Computed values

compound; space group; experiment; theory; E_f [eV/atom]
CdZnSb2 (cadmium zinc antimonide); Pca21, orthorhombic; -; r2SCAN+rVV10; -0.05
Al2O5Si; Imm2, orthorhombic; Al2O5Si (sillimanite, Pnma): formation enthalpy = -2589.1 kJ/mol (298 K); r2SCAN; -3.18
intermetallic ScIr2In; Fm-3m, cubic; -; r2SCAN; -0.73
Sc6O5N; Pmmm; -; r2SCAN; -3.01
SrNi2F6 (strontium nickel fluoride); P-31m, trigonal; -; r2SCAN+U; -2.94
LiNa2Nb2O6Ta; Cmcm, orthorhombic; -; r2SCAN; -2.51
DyTa7O19 (dysprosium tantalum oxide); P-6c2, hexagonal; -; r2SCAN; -3.20
Ag2GaRb3S3Se; P21/c, monoclinic; -; r2SCAN+rVV10; -0.94
Ge2Hg2O7; Fd-3m, cubic; -; r2SCAN+rVV10; -1.03
Y4ZrRh2N (yttrium zirconium rhodium nitride); C2/c, monoclinic; -; PBEsol; -0.90
1T-niobium disulfide; -; NbS2 (phase not stated): formation enthalpy = -356 kJ/mol (298.15 K); vdW-DF-cx; -1.11
ZnGa2SnN4 (zinc gallium tin nitride); I-42m, tetragonal; -; r2SCAN; -0.35
Cs3Bi2Sb5; P41; -; r2SCAN+rVV10; -0.36
Y3GaN2 (yttrium gallium nitride); P63/mmc, hexagonal; -; r2SCAN; -1.44
Li2Se2; P63/mmc; -; r2SCAN+D4; -1.01
chalcopyrite copper aluminum diselenide; -; -; HSE06; -0.81
CrMgN8Sc3Zr3; P2/m, monoclinic; -; r2SCAN; -1.79
CsKSb; R-3m; -; r2SCAN+rVV10; -0.55
YHfTaO6 (yttrium hafnium tantalum oxide); P312, trigonal; -; r2SCANh; -3.58
Bi3Cr3Fe2O16Pb4; C2, monoclinic; -; r2SCAN+U; -1.60
HgZn2Sb3 (mercury zinc antimonide); P21/c, monoclinic; -; r2SCAN; -0.02
BeAl2TiO6 (beryllium aluminum titanium oxide); Pnma, orthorhombic; -; r2SCAN+U; -3.32
C4NNb4Sc; I4/mmm, tetragonal; -; r2SCAN; -0.93
W2MnB2 (tungsten manganese boride); P4/mbm, tetragonal; -; r2SCAN; -0.43